Computed values

polar orthorhombic (Pca21) ZrO2 with Lu on 6.25% of the cation sites and Ta on 6.25% of the cation sites, zero stress, single Zr28Lu2Ta2O64 SQS cell, homogeneous polarization switching with polar and spacer layers interchanged by r2SCAN+rVV10 (remark: not checked against measurements; the band's highest image may be no saddle; another path to the same state is lower) => ΔEsw (switching barrier) 97.8 meV per formula unit
second TS of Si-N bond scission by NH3 in aqueous solution (Si(NH2)3-N(SiH3)2 cluster model of silicon nitride), 3 further explicit waters, etchant at 1 mol/L, associative path; at this point: Si-N forms by B3LYP-D4/C-PCM => distance between the central Si and the leaving N 1.812 angstrom, magnitude of the imaginary wavenumber 124 cm-1, length of the partially formed Si-N bond 2.547 angstrom, ∠(forming bond, bond to LG) 170 °